We ran r2SCAN+rVV10 on a free-standing (100) film of 6 cation layers cut from brookite (Pbca) TiO2 (indexed on a 9.2 × 5.4 × 5.1 Å cell, at -2% biaxial strain, bare) (remark: not checked against measurements) and found that its in-plane stress σ along the 5.02 Å cell vector (bulk reference at the same strain, + tensile, − compressive) is -5.51 GPa, its in-plane normal stress of the equally strained bulk transverse to the 5.02 Å lattice vector (positive in tension) is -6.19 GPa, its absolute value of the bulk shear stress τxy at the film's strain (x along the 5.02 Å lattice vector, z along the film normal) is 0.00 GPa, its surface excess stress parallel to the cell edge of length 5.02 Å (positive values indicate tension) is -4.37 N/m, its τ⊥ (surface stress normal to the 5.02 Å cell edge, tension positive) is -0.37 N/m and its absolute off-diagonal component of the surface stress tensor, with one axis along the 5.02 Å cell edge is 0.00 N/m.